{"compound": "La6As2P3Se", "space_group": "C2/m", "method": "r2SCAN+rVV10", "remark": "metallic, and in good metals electrons carry most of the heat", "electronic thermal conductivity by Wiedemann Franz at 300 K (r2SCAN) [W/(m K)]": 26, "bulk over shear modulus": 1.66, "longitudinal sound speed [km/s]": 4.94, "transverse sound speed [km/s]": 2.86, "mean sound speed [km/s]": 3.17, "Debye temperature [K]": 310, "minimum lattice thermal conductivity [W/(m K)]": 0.64}
{"compound": "BaAgIn6", "space_group": "P4/mmm", "method": "r²SCAN", "remark": "metallic, and in good metals electrons carry most of the heat", "electronic thermal conductivity by Wiedemann Franz at 300 K (PBEsol) [W/(m K)]": 32, "bulk over shear modulus": 2.31, "longitudinal sound speed [km/s]": 3.20, "transverse sound speed [km/s]": 1.68, "mean sound speed [km/s]": 1.88, "Debye temperature [K]": 185, "minimum lattice thermal conductivity [W/(m K)]": 0.40}
{"compound": "Ti6PtAu", "space_group": "Pm-3", "method": "r²SCAN", "remark": "metallic, and in good metals electrons carry most of the heat", "electronic thermal conductivity by Wiedemann Franz at 300 K [W/(m K)]": 13, "bulk over shear modulus": 2.07, "longitudinal sound speed [km/s]": 5.37, "transverse sound speed [km/s]": 2.91, "mean sound speed [km/s]": 3.25, "Debye temperature [K]": 382, "minimum lattice thermal conductivity [W/(m K)]": 0.97}
{"compound": "NiTeSe", "space_group": "P3m1", "method": "r2SCAN+rVV10", "remark": "metallic, and in good metals electrons carry most of the heat", "electronic thermal conductivity by Wiedemann Franz at 300 K (r2SCAN) [W/(m K)]": 31, "bulk over shear modulus": 2.20, "longitudinal sound speed [km/s]": 3.66, "transverse sound speed [km/s]": 1.95, "mean sound speed [km/s]": 2.18, "Debye temperature [K]": 238, "minimum lattice thermal conductivity [W/(m K)]": 0.57}
{"compound": "DyCd2", "space_group": "P6/mmm", "method": "r²SCAN", "remark": "metallic, and in good metals electrons carry most of the heat", "electronic thermal conductivity by Wiedemann Franz at 300 K [W/(m K)]": 25, "bulk over shear modulus": 1.79, "longitudinal sound speed [km/s]": 3.49, "transverse sound speed [km/s]": 1.97, "mean sound speed [km/s]": 2.20, "Debye temperature [K]": 227, "minimum lattice thermal conductivity [W/(m K)]": 0.50}
{"compound": "C14 YMg2", "method": "r²SCAN", "remark": "metallic, and in good metals electrons carry most of the heat", "electronic thermal conductivity by Wiedemann Franz at 300 K [W/(m K)]": 18, "bulk over shear modulus": 1.64, "longitudinal sound speed [km/s]": 5.27, "transverse sound speed [km/s]": 3.06, "mean sound speed [km/s]": 3.39, "Debye temperature [K]": 341, "minimum lattice thermal conductivity [W/(m K)]": 0.72}
{"compound": "Ni2AgAl3", "space_group": "P4/mmm", "method": "r²SCAN", "remark": "metallic, and in good metals electrons carry most of the heat", "electronic thermal conductivity by Wiedemann Franz at 300 K [W/(m K)]": 100, "bulk over shear modulus": 2.37, "longitudinal sound speed [km/s]": 5.91, "transverse sound speed [km/s]": 3.07, "mean sound speed [km/s]": 3.44, "Debye temperature [K]": 433, "minimum lattice thermal conductivity [W/(m K)]": 1.2}
{"compound": "Mg2Pd3Sb", "space_group": "P-3m1", "method": "r²SCAN", "remark": "metallic, and in good metals electrons carry most of the heat", "electronic thermal conductivity by Wiedemann Franz at 300 K [W/(m K)]": 42, "bulk over shear modulus": 3.15, "longitudinal sound speed [km/s]": 4.47, "transverse sound speed [km/s]": 2.11, "mean sound speed [km/s]": 2.37, "Debye temperature [K]": 277, "minimum lattice thermal conductivity [W/(m K)]": 0.74}
{"compound": "TiNb2B2", "space_group": "P4/mbm", "method": "r²SCAN", "remark": "metallic, and in good metals electrons carry most of the heat", "electronic thermal conductivity by Wiedemann Franz at 300 K [W/(m K)]": 33, "bulk over shear modulus": 1.43, "longitudinal sound speed [km/s]": 7.98, "transverse sound speed [km/s]": 4.80, "mean sound speed [km/s]": 5.31, "Debye temperature [K]": 685, "minimum lattice thermal conductivity [W/(m K)]": 1.8}
{"compound": "rock-salt ScBi", "method": "r2SCAN+rVV10", "remark": "metallic, and in good metals electrons carry most of the heat", "electronic thermal conductivity by Wiedemann Franz at 300 K (r2SCAN) [W/(m K)]": 37, "bulk over shear modulus": 1.76, "longitudinal sound speed [km/s]": 3.84, "transverse sound speed [km/s]": 2.18, "mean sound speed [km/s]": 2.43, "Debye temperature [K]": 242, "minimum lattice thermal conductivity [W/(m K)]": 0.51}
{"compound": "CoPt5", "space_group": "P4/mmm", "method": "r²SCAN", "remark": "metallic, and in good metals electrons carry most of the heat", "electronic thermal conductivity by Wiedemann Franz at 300 K (PBEsol) [W/(m K)]": 61, "bulk over shear modulus": 3.21, "longitudinal sound speed [km/s]": 4.29, "transverse sound speed [km/s]": 2.01, "mean sound speed [km/s]": 2.26, "Debye temperature [K]": 275, "minimum lattice thermal conductivity [W/(m K)]": 0.77}
{"compound": "Y2Zn17", "space_group": "R-3m", "method": "r²SCAN", "remark": "metallic, and in good metals electrons carry most of the heat", "electronic thermal conductivity by Wiedemann Franz at 300 K [W/(m K)]": 44, "bulk over shear modulus": 1.52, "longitudinal sound speed [km/s]": 4.96, "transverse sound speed [km/s]": 2.93, "mean sound speed [km/s]": 3.25, "Debye temperature [K]": 389, "minimum lattice thermal conductivity [W/(m K)]": 0.97}
{"compound": "BaCuZn", "space_group": "P-6m2", "method": "r²SCAN", "remark": "metallic, and in good metals electrons carry most of the heat", "electronic thermal conductivity by Wiedemann Franz at 300 K [W/(m K)]": 29, "bulk over shear modulus": 4.41, "longitudinal sound speed [km/s]": 2.90, "transverse sound speed [km/s]": 1.21, "mean sound speed [km/s]": 1.37, "Debye temperature [K]": 137, "minimum lattice thermal conductivity [W/(m K)]": 0.33}
{"compound": "Y2Cu3Zn", "space_group": "Cm", "method": "r²SCAN", "remark": "metallic, and in good metals electrons carry most of the heat", "electronic thermal conductivity by Wiedemann Franz at 300 K [W/(m K)]": 18, "bulk over shear modulus": 4.06, "longitudinal sound speed [km/s]": 4.13, "transverse sound speed [km/s]": 1.78, "mean sound speed [km/s]": 2.01, "Debye temperature [K]": 228, "minimum lattice thermal conductivity [W/(m K)]": 0.62}
{"compound": "pyrite-type SiP2", "space_group": "Pa-3", "method": "r²SCAN", "remark": "metallic, and in good metals electrons carry most of the heat", "electronic thermal conductivity by Wiedemann Franz at 300 K [W/(m K)]": 34, "bulk over shear modulus": 1.35, "longitudinal sound speed [km/s]": 8.65, "transverse sound speed [km/s]": 5.29, "mean sound speed [km/s]": 5.84, "Debye temperature [K]": 695, "minimum lattice thermal conductivity [W/(m K)]": 1.7}
{"compound": "HfPdAs", "space_group": "P-62m", "method": "r²SCAN", "remark": "metallic, and in good metals electrons carry most of the heat", "electronic thermal conductivity by Wiedemann Franz at 300 K [W/(m K)]": 5.4, "bulk over shear modulus": 3.06, "longitudinal sound speed [km/s]": 4.40, "transverse sound speed [km/s]": 2.10, "mean sound speed [km/s]": 2.36, "Debye temperature [K]": 273, "minimum lattice thermal conductivity [W/(m K)]": 0.72}